{"compound": "CaPdVO5", "space_group": "No. 2", "method": "r2SCAN shifted to the HSE06 gap", "refractive index at long wavelengths": 3.07, "electronic permittivity": 9.44, "refractive index at 589 nm": 2.21, "birefringence at long wavelengths": 1.811, "birefringence at 589 nm": 0.697, "onset of direct absorption at 1 per μm [eV]": 1.08}
{"compound": "Mn3FeO8", "space_group": "P63mc", "method": "r2SCAN+U shifted to the HSE06 gap", "refractive index at long wavelengths": 2.77, "electronic permittivity": 7.70, "refractive index at 589 nm": 2.76, "birefringence at long wavelengths": 0.030, "birefringence at 589 nm": 0.336, "onset of direct absorption at 1 per μm [eV]": 1.65}